Simulation summary

LAK ΔSCF on r2SCAN geometries gives an O atom (neighbours Zn at 2.01 Å (which has 4 O), Ga at 2.02 Å (3 O), In at 2.21 Å (5 O), In at 2.21 Å (4 O); 2.51 Å from the defect) at an O vacancy (charge 0; the missing O was bonded to 2 In and 1 Ga; nearest metals Ga at 1.4 Å, In at 1.7 Å, In at 2.3 Å, Ga at 3.3 Å and Zn at 3.8 Å) in low-density non-crystalline InGaZnO₄ (mass density 4.75 g/cm³) (remark: not checked against measurements; a learned potential made the glass) an O 1s binding energy relative to the average for oxygen in the defect-free film of -0.06 eV. r2SCAN ΔSCF predicts that an oxygen-site vacancy (V_O) in bixbyite In₂O₃ (space group Ia3̄, no. 206) (charge 0, atom: O with 4 In at 2.12 to 2.25 Å, 2.7 Å from the defect) (remark: such values missed their lab check; this charge is never the stable one in HSE06) has an O 1s core-level shift (CLS) referenced to the ideal bulk crystal of 0.08 eV, an O 1s BE shift due to initial-state effects, relative to the perfect lattice of 0.39 eV and a ΔE_B(O 1s) due to final-state effects (vs. the pristine host) of -0.31 eV. r2SCAN ΔSCF predicts that an O atom (bonded to 1 W at 1.92 Å and 2 Zr at 2.09 Å; 1.7 Å into the orthorhombic Hf0.5Zr0.5O2 from the electrode's outer plane that the polarization points towards) in a stack of W(001)/orthorhombic Hf₀.₅Zr₀.₅O₂/W(001) stack with 6.0 extra O atoms per nm² (remark: atoms' shifts narrowly missed their lab check; one small model of the interface; the stack has a lower, rebuilt form; the shift's zero is unsure by a few tenths of an eV) has an O 1s XPS chemical shift referenced to the mean line of atoms 3 to 5.5 Å from the metal in orthorhombic Hf₀.₅Zr₀.₅O₂ of -0.35 eV. HSE06 ΔSCF on r2SCAN geometries gives an O atom (neighbours Zn at 1.96 Å (which has 5 O), In at 2.05 Å (5 O), In at 2.07 Å (5 O)) in amorphous In-Ga-Zn oxide (In:Ga:Zn = 3:1:2) (defect-free, quenched sample 4) (remark: not checked against measurements; a learned potential made the glass) an O 1s binding energy relative to the average for oxygen in the defect-free film of -0.82 eV. r2SCAN ΔSCF gives an O atom (of a hydroxyl; neighbours Ga at 1.85 Å (which has 4 O), Ga at 1.94 Å (5 O); H at 1.008 Å; 1.01 Å from the defect) at interstitial H (charge +1; as a hydroxyl; nearest metals Ga at 2.2 Å, Ga at 2.3 Å, Ga at 2.6 Å, Ga at 2.9 Å and Ga at 2.9 Å) in non-crystalline Ga₂O₃ (remark: a learned potential made the glass; includes a lasting rearrangement of the glass; without the cell's charged background, about 0.2 eV higher per unit of positive charge) an O 1s binding energy relative to the average for oxygen in the defect-free film of 0.75 eV. PBEsol ΔSCF on r2SCAN geometries predicts that oxygen-site nitrogen (N_O) in cubic Y₂O₃ (space group Ia3̄, no. 206) (charge -1, atom: O with 4 Y at 2.22 to 2.36 Å, 3.0 Å from the defect) (remark: such values missed their lab check) has an O 1s core-level shift (CLS) referenced to the ideal bulk crystal of -0.37 eV. PBEsol ΔSCF on r2SCAN geometries predicts that the phosphorus-germanium pair (P_Si–Ge_Si) in alpha-quartz SiO₂ (space group P3₂21, no. 154) (charge +1, atom: O with 1 P at 1.53 Å and 1 Ge at 1.80 Å, 1.5 Å from the defect) (remark: such values missed their lab check) has an O 1s core-level shift (CLS) referenced to the ideal bulk crystal of 2.08 eV. PBEsol ΔSCF on r2SCAN+rVV10 geometries predicts that an O atom (bonded to H and C, and to Ru of the surface) of intact adsorbed EtOH on clean Ru(0001) (at a coverage of 0.99/nm²) (remark: not checked against measurements) has a core-level O 1s binding-energy shift (relative to O bonded to H and C in gaseous EtOH, after adding the adsorbate-free surface's work function) of -0.80 eV. PBEsol ΔSCF on r2SCAN+rVV10 geometries predicts that an O atom (bonded to N, and to Ru of the surface) of intact adsorbed N2O on bare (110) face of RuAl (at a coverage of 1.00/nm²) (remark: not checked against measurements; at best metastable, as a reacted form is lower) has an O 1s core-electron binding energy shift (ΔCEBE) relative to O bound to N in an isolated N₂O molecule once the adsorbate-free substrate's work function is added of -6.51 eV. r2SCAN ΔSCF on HSE06 geometries gives an O atom (bonded to 2 Si at 1.62 Å with an angle of 152°; 3.3 Å from the defect's centre; 1.0 Å into the amorphous SiO2 from the Si/SiO2 interface at the channel's upper face) at a Si dangling bond (backed by three Si) (charge +1; 1.0 Å into the Si from the Si/SiO2 interface at the channel's upper face) in a stack of HfO₂/SiO₂/Si(001) stack with Al doping in the dielectric (remark: atoms' shifts narrowly missed their lab check; one small model of the interface) a change in the same atom's O 1s binding energy on introducing the defect of 0.07 eV. r2SCAN ΔSCF predicts that F on O's site next to a vacancy of O in MgO (space group Fm-3m) (charge +1, atom: O with 6 Mg at 2.08 to 2.14 Å, 3.0 Å from the defect) (remark: such values missed their lab check) has an O 1s core-level shift (CLS) referenced to the ideal bulk crystal of 0.34 eV, an O 1s BE shift due to initial-state effects, relative to the perfect lattice of 0.51 eV and a ΔE_B(O 1s) due to final-state effects (vs. the pristine host) of -0.17 eV. r2SCAN ΔSCF on r2SCAN+rVV10 geometries predicts that an O atom (in CO2; bonded to C, and to Si of the surface) of reacted CO2 (inserted into a surface Ge-Si bond) on Si0.5Ge0.5(100), with OH on each dimer's Si and H on its Ge, on alternate sides of the row (coverage 0.82 per nm²) (remark: not checked against measurements; one random arrangement of the alloy; other products may be lower) has an O 1s core-level shift with respect to C-bound O in gaseous CO₂ of -4.81 eV, an initial-state component of the O 1s binding energy shift with respect to O bound to C in gaseous CO₂ of -1.37 eV and a final-state contribution to the O 1s core-level shift relative to O bonded to C in gas-phase CO₂ of -3.44 eV. r2SCAN ΔSCF gives an O atom (neighbours Ga at 1.85 Å (which has 4 O), Ga at 1.87 Å (4 O), In at 2.13 Å (5 O)) in amorphous phase of In-Ga-Zn-O with 1:3:2 cation stoichiometry (defect-free, melt-quenched sample 7) (remark: not checked against measurements; a learned potential made the glass) an O 1s binding energy relative to the average for oxygen in the defect-free film of 0.35 eV. r2SCAN ΔSCF on r2SCAN+rVV10 geometries gives an O atom (in CO2; bonded to C, and to Hf of the surface; one of 2 alike) of reacted CO2 (turned into CHO3 (with OH from the slab, on Hf)) on hydroxylated (1̄11) surface of monoclinic HfO₂ with 2.3 terminal and 2.3 bridging OH groups per nm² (at a coverage of 0.76/nm²) (remark: not checked against measurements; other products may be lower) an O 1s core-level shift with respect to C-bound O in gaseous CO₂ of -4.08 eV, an initial-state component of the O 1s binding energy shift with respect to O bound to C in gaseous CO₂ of -1.73 eV and a final-state contribution to the O 1s core-level shift relative to O bonded to C in gas-phase CO₂ of -2.35 eV. r2SCAN ΔSCF on r2SCAN+rVV10 geometries predicts that an O atom (in C5HF6O2, which has no bond to the surface; bonded to C; accepting an H bond from N; one of 2 alike) of reacted hexafluoroacetylacetone (enol) (split into C5HF6O2 (with no bond to the surface) and H (on N)) on NH₂- and NH-covered beta-phase Si₃N₄(0001) (6.0 and 6.0 per nm², respectively) (at a coverage of 0.67/nm²) (remark: not checked against measurements; other products may be lower) has a core-level O 1s binding-energy shift (relative to O bonded to C in gaseous Hhfac) of -3.77 eV, an initial-state part of the O 1s shift (relative to O bonded to C in gaseous Hhfac) of -2.64 eV and a final-state (screening) part of the O 1s shift (relative to O bonded to C in gaseous Hhfac) of -1.13 eV. HSE06 ΔSCF on r2SCAN geometries gives an O atom (neighbours In at 2.13 Å (which has 5 O), In at 2.20 Å (6 O), In at 2.22 Å (5 O), In at 2.52 Å (6 O); 2.34 Å from the defect) at an O vacancy (charge +2; the missing O was bonded to 3 In and 1 Zn; nearest metals In at 2.1 Å, Zn at 2.1 Å, In at 2.3 Å, In at 2.7 Å and In at 3.3 Å) in amorphous In-Ga-Zn oxide (In:Ga:Zn = 2:1:2) (remark: not checked against measurements; a learned potential made the glass; without the cell's charged background, about 0.2 eV higher per unit of positive charge) an O 1s binding energy relative to the average for oxygen in the defect-free film of -0.47 eV.